Simulation summary

PET-OMat-S (machine-learned potential) gives TaSi2C3 [P3m1] (+0.5% biaxial strain in the (0001) plane) a strain-induced change in total energy of 0.827 meV per atom and a mean in-plane stress (negative in compression) of 2.187 GPa. DFT-PBE predicts that Nb4AsP3 [Cm] (+0.8% biaxial strain in the (100) plane) has a strain-induced change in total energy of 2.086 meV per atom and a mean in-plane stress (negative in compression) of 2.749 GPa. PET-OMat-S (machine-learned potential) predicts that MnCoPtNi [Pmmm] (+3% biaxial strain in the (001) plane) has a strain-induced change in total energy of 14.69 meV per atom and a mean in-plane stress (negative in compression) of 5.884 GPa. PET-MAD-S 1.6+D3(BJ) (machine-learned potential) predicts that ordered Sn₀.₅Si₀.₅ [F-43m] (-1.5% biaxial strain in the (111) plane) has a strain-induced change in total energy of 4.498 meV per atom and a mean in-plane stress (negative in compression) of -1.847 GPa.